Computed values

## B3 aluminium arsenide, n-type carriers
r²SCAN + SOC results
thermopower S with 1e+18 carriers/cm³ at 900 K: -608 μV K⁻¹
thermopower S with 1e+19 carriers/cm³ at 900 K: -410 μV K⁻¹
thermopower S with 1e+20 carriers/cm³ at 900 K: -221 μV K⁻¹
thermopower S with 1e+21 carriers/cm³ at 900 K: -85 μV K⁻¹

## hexagonal-diamond germanium, n-type carriers
r²SCAN + SOC results
remark: The undoped crystal's own electrons and holes change the coefficient by 10 μV/K or more up to 10¹⁸ per cm³ at 300 K, up to 10¹⁹ at 600 K and up to 10¹⁹ at 900 K, and the second set's often at heavier doping and lower temperature too. Those values hang on the gap, and on giving electrons and holes the same relaxation time. r2SCAN can close a real gap. HSE06 gives these bands a gap of 0.29 eV
thermopower S with 1e+18 carriers/cm³ at 900 K: -146 μV K⁻¹
thermopower S with 1e+19 carriers/cm³ at 900 K: -182 μV K⁻¹
thermopower S with 1e+20 carriers/cm³ at 900 K: -214 μV K⁻¹
thermopower S with 1e+21 carriers/cm³ at 900 K: -112 μV K⁻¹

## CoSc7Cl12 (R-3), holes
HSE06 + SOC results
thermopower S with 1e+18 carriers/cm³ at 900 K: 329 μV K⁻¹
thermopower S with 1e+19 carriers/cm³ at 900 K: 338 μV K⁻¹
thermopower S with 1e+20 carriers/cm³ at 900 K: 348 μV K⁻¹
thermopower S with 1e+21 carriers/cm³ at 900 K: 188 μV K⁻¹

## magnesium wolframate (MgWO₄) (P2/c, #13), hole carriers
r²SCAN + SOC results
thermopower S with 1e+18 carriers/cm³ at 900 K: 824 μV K⁻¹
thermopower S with 1e+19 carriers/cm³ at 900 K: 625 μV K⁻¹
thermopower S with 1e+20 carriers/cm³ at 900 K: 428 μV K⁻¹
thermopower S with 1e+21 carriers/cm³ at 900 K: 240 μV K⁻¹